DFT results

- W on AlP(110): r2SCAN meta-GGA interfacial energy 2.00 J/m2
- ZrSi/Si(110) contact: r2SCAN meta-GGA interfacial energy 1.37 J/m2
- HfGa3/ZnSe(110) contact: r2SCAN meta-GGA interfacial energy 0.80 J/m2
- HfSi/Si(001) contact, with Pt segregation: r2SCAN meta-GGA interfacial energy 1.15 J/m2